DFT results

Compound, Symmetry, Theory, Calculated band gap [eV]
NaGdO2, I41/amd, DFT (PBEsol), 3.07